First-principles data

Au4Mg3 in Immm
functional: DFT-r2SCAN
density ρ: 11.66 g/cm^3
average nearest-neighbor distance: 2.800 angstrom
lattice parameter a: 3.395 angstrom
b lattice parameter: 3.403 angstrom
unit-cell parameter c: 21.22 angstrom
mean distance d_avg of the 12 nearest atoms from the Mg site: 2.967 angstrom

C3HfTi3 in Cmcm
functional: DFT-r2SCAN
density ρ: 7.012 g/cm^3
average nearest-neighbor distance: 2.129 angstrom
lattice parameter a: 8.901 angstrom
b lattice parameter: 8.820 angstrom
unit-cell parameter c: 4.321 angstrom
mean distance d_avg of the 3 nearest atoms from the Hf site: 2.226 angstrom

Fe3Ta2Zr in P4/mmm, spins alternating (110) planes
functional: DFT-PBEsol
density ρ: 11.90 g/cm^3
average nearest-neighbor distance: 2.614 angstrom

O5Sb2 in Pbam
functional: DFT-r2SCAN
density ρ: 6.309 g/cm^3
average nearest-neighbor distance: 1.943 angstrom
lattice parameter a: 6.237 angstrom
b lattice parameter: 7.282 angstrom
unit-cell parameter c: 3.749 angstrom
minimum distance from Sb to any other atom: 1.906 angstrom
experiment: O5Sb2 (C2/c): density 6.7 g/cm³